DFT results

CuIrO2 (R-3m, rhombohedral)
functional: r²SCAN+U
density ρ: 9.74 g/cc
E_hull (compound itself excluded from the hull): 157 meV per atom

CsBiO3 (P6_3/mmc, hexagonal)
functional: HSE06
calculated min. direct gap: 2.82 eV